antiperovskite Sc<sub>3</sub>InN | r2SCAN meta-GGA | density: 4.95 g/cm3 | energy relative to competing phases: -113 meV atom⁻¹ | cohesive energy of the solid: 5.13 eV per atom | electronic DOS g(E<sub>F</sub>): 0.47 per eV per atom